Calculated properties

formula  space group  system  functional  remark  ⁶⁹Ga isotropic hyperfine coupling [MHz]  ⁶⁹Ga anisotropic hyperfine parameter b (A∥ = a + 2b) [MHz]
alpha-GaN  -  manganese at the gallium position neighboring the lithium interstitial (Mn_Ga–Li_i), charge 0, spin 5/2, about Cs symmetry, nucleus: Ga with 4 N at 1.91 to 1.97 Å, 3.04 Å from the atom with the most spin  r²SCAN on HSE06 geometries  the isotropic part lacks core polarization; in a test radical the isotropic part was over 25% off the all-electron value  9.83  0.72
zinc-blende GaP  F-43m  N on P's site next to O on P's site, charge 0, spin 1/2, about Cs symmetry, nucleus: Ga with 1 N at 2.02 Å and 3 P at 2.38 to 2.40 Å, 3.35 Å from the atom with the most spin  DD-PBE0 on HSE06 geometries  the isotropic part lacks core polarization  105  4.75
β-Ga2O3  C2/m  hafnium at the gallium position neighboring lithium at the gallium position (Hf_Ga–Li_Ga), charge 0, spin 1/2, on the Ga site with 6 O at a mean 2.00 Å and the Ga site with 6 O at a mean 2.00 Å, about C1 symmetry, nucleus: Ga with 4 O at 1.81 to 1.90 Å, 1.9 Å from the atom with the most spin  PBEsol on HSE06 geometries  the isotropic part lacks core polarization  -70.8  2.23